Simulation summary

PBEsol run on RuPtAgAl (space group F-43m, no. 216), neutral v_Pt, supercell size: 32 atoms, reference: pure elements finished: defect formation energy = 1.30 eV
HSE06+D3(BJ) run on ordered Hf0.2Ti0.8S2 (space group P-3m1, no. 164), neutral v_S (site 5 of 5), supercell size: 45 atoms, reference: pure elements (remark: doubtful: it includes the strain energy of another functional's geometry) finished: defect formation energy = 4.39 eV
r2SCAN+D3(BJ)-ATM run on HfTaPd6 (space group P63/mmc, no. 194), neutral Pd_Ta, supercell size: 48 atoms, reference: pure elements finished: defect formation energy = 0.19 eV
HSE06 run on Ga6AlN3P4 (space group R3m, no. 160), neutral v_P (site 1 of 4), supercell size: 42 atoms, reference: pure elements finished: defect formation energy = 2.28 eV